First-principles data

The Ti-N pair (Ti$_{Si}$–N$_{i}$) in 4H-SiC (lowest-energy configuration for each charge state) was studied in hybrid DFT (HSE06) (remark: the spin is unsure; not checked against measurements), where its change in defect formation energy at -1.5% volumetric strain under hydrostatic deformation, charge state +1, Fermi level at the VBM equals 301 meV, its change in defect formation energy at +1.5% volumetric strain under hydrostatic deformation, charge state +1, Fermi level at the VBM equals -292 meV, its E$_{form}$(ε$_{biax}$ = -2%) − E$_{form}$(ε$_{biax}$ = 0), (001) plane, q = +1, E$_F$ = E$_V$ equals 466 meV, its formation enthalpy change of the defect in charge state +1 with uniaxial loading along [100] to -1% strain, preferred orientation, Fermi energy at the valence-band edge equals 127 meV and its formation enthalpy change of the defect in charge state +1 with uniaxial loading along [100] to +1% strain, preferred orientation, Fermi energy at the valence-band edge equals -56 meV.

Within hybrid DFT (HSE06), a vanadium-for-Al substitution in 2H-AlN (lowest-energy configuration for each charge state) (remark: not checked against measurements) is found to have a change in defect formation energy at -1.5% volumetric strain under hydrostatic deformation, charge state +1, Fermi level at the VBM of 30 meV, a change in defect formation energy at +1.5% volumetric strain under hydrostatic deformation, charge state +1, Fermi level at the VBM of -27 meV, an E$_{form}$(ε$_{biax}$ = -2%) − E$_{form}$(ε$_{biax}$ = 0), (001) plane, q = +1, E$_F$ = E$_V$ of -76 meV, an E$_{form}$(ε$_{biax}$ = +2%) − E$_{form}$(ε$_{biax}$ = 0), (001) plane, q = +1, E$_F$ = E$_V$ of 68 meV, a ΔE$_f$ (q = +1, E$_F$ = E$_{VBM}$) at -1% strain under uniaxial stress along [100] of -25 meV and a ΔE$_f$ (q = +1, E$_F$ = E$_{VBM}$) at +1% strain under uniaxial stress along [100] of 21 meV.

Sc on Hf's site next to interstitial H in HfO2 (space group Pca21) (in its lowest form at each charge) was studied in hybrid DFT (HSE06) (remark: not checked against measurements), where its formation energy change ΔE$_{form}$ of the defect in charge state 0 for a -1.5% hydrostatic change in cell volume equals 32 meV, its formation energy change ΔE$_{form}$ of the defect in charge state 0 for a +1.5% hydrostatic change in cell volume equals -36 meV, its strain-induced shift in formation energy under -2% in-plane biaxial strain on (001), charge state q = 0 equals 22 meV, its strain-induced shift in formation energy under +2% in-plane biaxial strain on (001), charge state q = 0 equals -42 meV, its change in defect formation energy at -1% strain under uniaxial stress along [100], charge state 0 equals 5 meV and its change in defect formation energy at +1% strain under uniaxial stress along [100], charge state 0 equals -5 meV.

Within hybrid DFT (HSE06), the Cd-Be pair (Cd$_{Ga}$–Be$_{i}$) in α-GaN (lowest-energy configuration for each charge state) (remark: not checked against measurements) is found to have a change in defect formation energy at -1.5% volumetric strain under hydrostatic deformation, charge state +1, Fermi level at the VBM of 268 meV, a change in defect formation energy at +1.5% volumetric strain under hydrostatic deformation, charge state +1, Fermi level at the VBM of -262 meV, an E$_{form}$(ε$_{biax}$ = -2%) − E$_{form}$(ε$_{biax}$ = 0), (001) plane, q = +1, E$_F$ = E$_V$ of 507 meV, an E$_{form}$(ε$_{biax}$ = +2%) − E$_{form}$(ε$_{biax}$ = 0), (001) plane, q = +1, E$_F$ = E$_V$ of -365 meV, a formation enthalpy change of the defect in charge state +1 with uniaxial loading along [100] to -1% strain, preferred orientation, Fermi energy at the valence-band edge of 101 meV and a formation enthalpy change of the defect in charge state +1 with uniaxial loading along [100] to +1% strain, preferred orientation, Fermi energy at the valence-band edge of -60 meV.

Within hybrid DFT (HSE06), the La-vacancy pair (LaZr–VO) in baddeleyite (ZrO$_2$) (lowest-energy configuration for each charge state) (remark: not checked against measurements) is found to have a change in defect formation energy at -1.5% volumetric strain under hydrostatic deformation, charge state +1, Fermi level at the VBM of 144 meV, a change in defect formation energy at +1.5% volumetric strain under hydrostatic deformation, charge state +1, Fermi level at the VBM of -172 meV, an E$_{form}$(ε$_{biax}$ = -2%) − E$_{form}$(ε$_{biax}$ = 0), (001) plane, q = +1, E$_F$ = E$_V$ of 128 meV, an E$_{form}$(ε$_{biax}$ = +2%) − E$_{form}$(ε$_{biax}$ = 0), (001) plane, q = +1, E$_F$ = E$_V$ of -254 meV, a ΔE$_f$ (q = +1, E$_F$ = E$_{VBM}$) at -1% strain under uniaxial stress along [100] of 0 meV and a ΔE$_f$ (q = +1, E$_F$ = E$_{VBM}$) at +1% strain under uniaxial stress along [100] of -13 meV.

The Ge-Y pair (GeAl–YAl) in alpha-Al$_2$O$_3$ (lowest-energy configuration for each charge state) was studied in hybrid DFT (HSE06) (remark: not checked against measurements), where its change in defect formation energy at -1.5% volumetric strain under hydrostatic deformation, charge state -1, Fermi level at the VBM equals 594 meV, its change in defect formation energy at +1.5% volumetric strain under hydrostatic deformation, charge state -1, Fermi level at the VBM equals -586 meV, its E$_{form}$(ε$_{biax}$ = -2%) − E$_{form}$(ε$_{biax}$ = 0), (001) plane, q = -1, E$_F$ = E$_V$ equals 1627 meV, its E$_{form}$(ε$_{biax}$ = +2%) − E$_{form}$(ε$_{biax}$ = 0), (001) plane, q = -1, E$_F$ = E$_V$ equals -1770 meV, its formation enthalpy change of the defect in charge state -1 with uniaxial loading along [100] to -1% strain, preferred orientation, Fermi energy at the valence-band edge equals 260 meV and its formation enthalpy change of the defect in charge state -1 with uniaxial loading along [100] to +1% strain, preferred orientation, Fermi energy at the valence-band edge equals -333 meV.